Computed values

Calculations on NbBiO$_{4}$ (Pnna, No. 52) with r2SCAN+rVV10 yield a formation energy of -2.35 eV atom⁻¹. With r2SCAN, we obtain for VTiB$_{2}$ (Amm2, No. 38) a formation energy of -0.89 eV atom⁻¹.